Computed values

We ran PBE on InS (space group I4/mcm) (+2.25% uniaxial strain along [110], other dimensions held) and found that its calculated VBM–CBM gap is 0.26 eV. Experimentally, unstrained InS (β, orthorhombic, Pnnm) has a band gap of 2.07 eV (indirect).
We ran SevenNet-0 (machine-learned potential) on ordered Sc₀.₅Al₀.₅N (space group R-3m, No. 166) and found that its isotropic shear modulus μ (Hill approximation) is 107.7 GPa, its Young's modulus E in the Hill approximation is 285.5 GPa, its elastic stiffness constant C11 is 435.3 GPa, its elastic stiffness constant C12 is 225.2 GPa, its elastic stiffness constant C13 is 157.7 GPa and its elastic stiffness constant C33 is 500.3 GPa.
We ran PBE on the W-Ag compound W₃Ag (space group P2/m, No. 10) (+2% biaxial strain in the (010) plane) and found that its density of states within about 0.2 eV of the Fermi energy is 0.710 states/eV per atom, its elastic strain energy is 14.84 meV atom⁻¹ and its ⟨σ_∥⟩ (tension positive) is 7.056 GPa.
When the Nb-Co-Al compound NbCoAl₁₀ (space group R-3, No. 148) is calculated with PBE, the density of states within about 0.4 eV of the Fermi energy is 0.351 states/eV per atom.